Zr3V3Au2 in R32; SCAN+rVV10 (remark: doubtful: it includes the strain energy of another functional's geometry); energy of mixing from V3Au and Zr3Au in the Pm-3n structure 68.47 meV/atom